Simulation summary

Calculations on In substituting for Ag (site 2 of 2) in Ag3PSe4 (space group Pmn21) (1 in 12) with HSE (remark: doubtful: it includes the strain energy of another functional's geometry) yield an energy of substitution of 0.28 eV.
Calculations on substitutional carbon on the nitrogen site in Hf2GeN (space group P6_3/mmc) (1 in 8) with SevenNet-0 (machine-learned potential) yield an energy of substitution of 1.03 eV.
With GGA-PBEsol, we obtain for substitutional zinc on the silicon site in Cu5Si2S7 (space group P1) (1 in 4) an energy of substitution of 0.79 eV.
Calculations on substitutional zirconium on the titanium site (site 1 of 2) in Ti3Rh (space group Cmcm) (1 in 24) with r²SCAN yield an energy of substitution of 0.61 eV.
With HSE, we obtain for substitutional cadmium on the aluminum site (5-fold site) in BaZnAl3 (space group I4mm) (1 in 15) an energy of substitution of 0.30 eV.
Calculations on substitutional indium on the gallium site (site 2 of 3) in Ga2AlSb3 (space group Pmm2) (1 in 8) with r²SCAN+D3(BJ)-ATM yield an energy of substitution of 0.10 eV.
With r²SCAN+rVV10, we obtain for substitutional nitrogen on the sulfur site (site 2 of 2) in CsScS2 (space group R3m) (1 in 14) an energy of substitution of 3.81 eV.
Calculations on substitutional tin on the copper site in Cu2SiS3 (space group Cmc2_1) (1 in 12) with GGA-PBEsol yield an energy of substitution of 2.26 eV.
Calculations on substitutional lithium on the tin site in 4H-tin disulfide (1 in 8) with LDA (remark: doubtful: it includes the strain energy of another functional's geometry) yield an energy of substitution of 2.61 eV.
With HSE06+D3(BJ), we obtain for substitutional vanadium on the hafnium site (next to 4 S, 1 Se and 1 Te) in Hf5S6Se2Te2 (space group Cm) (1 in 10) (remark: doubtful) an energy of substitution of 2.00 eV.
With r²SCAN+SOC, we obtain for substitutional aluminum on the germanium site in BaAuGe (space group P2_13) (1 in 8) (remark: doubtful: it includes the strain energy of another functional's geometry) an energy of substitution of 0.08 eV.
With PET-OMat-S (machine-learned potential), we obtain for Zn substituting for Pd in WPd12 (space group Im-3) (1 in 24) an energy of substitution of -1.00 eV.